{"compound": "Hf2CS MAX phase", "space_group": "#194", "method": "revTPSS", "E_f [eV atom⁻¹]": -1.49}